Simulation summary

Crystal	Symmetry	Method	Result
Ba2Cu3O7Yb	#47	r²SCAN	5d-projected local density of states at the Fermi level per eV per barium atom 0.014; 5d-projected local density of states at the Fermi level per eV per ytterbium atom 0.009; 4f-projected local density of states at the Fermi level per eV per ytterbium atom 0.13; 3d-projected local density of states at the Fermi level per eV per copper atom 0.31; 2p-projected local density of states at the Fermi level per eV per oxygen atom 0.19
LaSi2Zn	#141	r²SCAN	5d-projected local density of states at the Fermi level per eV per lanthanum atom 0.39; 4f-projected local density of states at the Fermi level per eV per lanthanum atom 0.15; 3d-projected local density of states at the Fermi level per eV per zinc atom 0.011; 3p-projected local density of states at the Fermi level per eV per silicon atom 0.22
ordered Hf1.5Zr0.5Zn	#123	r²SCAN	5d-projected local density of states at the Fermi level per eV per hafnium atom 0.81; 4d-projected local density of states at the Fermi level per eV per zirconium atom 0.65; 3d-projected local density of states at the Fermi level per eV per zinc atom 0.011
GaLaNi2	#166	r²SCAN	5d-projected local density of states at the Fermi level per eV per lanthanum atom 0.63; 4f-projected local density of states at the Fermi level per eV per lanthanum atom 0.094; 3d-projected local density of states at the Fermi level per eV per nickel atom 0.50; 4s-projected local density of states at the Fermi level per eV per gallium atom 0.024; 4p-projected local density of states at the Fermi level per eV per gallium atom 0.63